interstitial H in amorphous In-Ge oxide (In:Ge = 5:1) by r2SCAN (remark: a learned potential made the glass; not checked against measurements; some of its traps are shallow in r2SCAN, and may ionise in a larger cell) -> standard deviation over sites of the energy as a hydroxyl beside two trapped electrons less that as a hydride (charge -1) 0.41 eV
4H-silicon carbide, pair made of a B atom occupying a C lattice site and F at an interstitial site, 4H polytype, charge +1, Cs symmetry, local vibrational mode: the 2nd highest of 2, in a phonon gap by RPBE at r²SCAN's lattice (remark: its lab check passed, but had no case like this) -> harmonic wavenumber 651 cm-1
Zn-for-Si substitution near the interface of a-SiO2 capping a-InGaZnO4 (model 2), 5.7 Å from interface 2 in a-SiO2, coordinated by 4 O by HSE06 (remark: one site in one model; this method missed its lab check) -> transition level above valence band of amorphous InGaZnO4 (-1/-2) 2.02 eV, transition level below conduction band of amorphous InGaZnO4 (-1/-2) 0.61 eV, transition level above valence band of amorphous SiO2 (-1/-2) 3.05 eV, transition level below conduction band of amorphous SiO2 (-1/-2) 4.42 eV
unfunctionalized TiN(100), ordered monolayer of the carboxylic acid C19H38O2 (R-COOH → RCOO* + ½ H2, R = octadecyl), 3.74 molecules per square nanometre, with 1 in the computational cell by optB88-vdW on rev-vdW-DF2 geometries (remark: not checked against measurements; noisy by about 0.05 eV) -> work function of the uncoated surface 3.20 eV